Computed values

Task: estimate the harmonic transition-state theory on RPBE//rev-vdW-DF2 result for the reaction TiCpCl3* + H* → TiCl3* + CpH* on Si-terminated C54-TiSi2(111) precovered with 13.9 H per nm² (1.36 nm² cell) (remark: the surface itself rearranges; the barrier may be too high, as the path starts above the reactants' lowest state; the layer rearranges into a higher form than its reference, and a lower one may exist; may include a further rebuilding of the surface; only an estimate, as no saddle converged; may be too fast, as any rise to the separated fragments isn't counted; further bonds break past the saddle).
Answer: log10 of the forward rate constant in s⁻¹ (200 °C, per site at unit coverages) -35.1, log10 of the forward rate constant in s⁻¹ (300 °C, per site at unit coverages) -26.7 and log10 of the forward rate constant in s⁻¹ (400 °C, per site at unit coverages) -20.8

Task: estimate the harmonic transition-state theory on r²SCAN+rVV10//rev-vdW-DF2 result for the reaction Ru(acac)3* → Ru(acac)2* + acac* on Ru(0001) precovered with 5.0 CH3 per nm² (1.59 nm² cell, acac: acetylacetonate) (remark: the same calculation in rev-vdW-DF2 missed its lab check on clean surfaces' barriers; the barrier may be too high, as the path starts above the reactants' lowest state; a lower path may have been missed; may be too fast, as any rise to the separated fragments isn't counted).
Answer: log10 of the forward rate constant in s⁻¹ (200 °C) -7.6, log10 of the forward rate constant in s⁻¹ (300 °C) -3.6, log10 of the forward rate constant in s⁻¹ (400 °C) -0.8 and log10 of the reaction probability per collision from the gas (300 °C, if the layer doesn't block it) -13.0

Task: estimate the harmonic transition-state theory on RPBE//rev-vdW-DF2 result for the splitting of surface-bound (CH3)3CNH2 into surface-bound CH3C(CH2)(CH3)NH2 and H on the iridium (111) surface already carrying 1.9 cyclopentadienyl ligands per square nanometer (in-plane cell area 1.61 nm²) (remark: the layer has a lower arrangement that the search missed; may be too fast, as any rise to the separated fragments isn't counted).
Answer: log10 of the forward rate constant in s⁻¹ (200 °C) 0.5, log10 of the forward rate constant in s⁻¹ (300 °C) 2.6 and log10 of the forward rate constant in s⁻¹ (400 °C) 4.0

Q: What does harmonic transition-state theory on optB88-vdW//rev-vdW-DF2 give for the fragmentation of surface-bound SiH3CH2CHCH2 into CH2CHCH2 and SiH3 adsorbates on NiSi(010) (Ni and Si in the terminating layer, unit cell edges b < a < c) (remark: the same calculation in rev-vdW-DF2 missed its lab check on barriers; a much lower path may exist)?
A: The log10 of the forward rate constant in s⁻¹ (200 °C) is -2.0, the log10 of the forward rate constant in s⁻¹ (300 °C) is 0.8, the log10 of the forward rate constant in s⁻¹ (400 °C) is 2.8 and the log10 of the reaction probability per collision from the gas (300 °C) is 0.0.